Calculated properties

Task: estimate the r²SCAN result for Mg3Ni2Ga (space group Fd-3m, #227).
Answer: temperature coefficient of resistance (TCR) at 300 K 0.37 % per K, resistivity ρ at T = 77 K 1.5 μΩ cm, 300 K resistivity of a 8 nm line along the most conductive of the three axes 30 μΩ cm, current-weighted average electron MFP ⟨ℓ⟩ at 300 K 14 nm, Drude momentum relaxation time at 300 K 23 fs and electronic thermal conductivity LσT at 300 K (Wiedemann–Franz) 64 W/(m·K)

Task: estimate the r2SCAN+U result for Mg2MnO4 (space group Cmmm) (at 300 K).
Answer: median heat-carrier speed in the least thermally conductive direction 3.6 km/s and median lifetime of heat-carrying phonons along the direction of lowest thermal conductivity 9.9 ps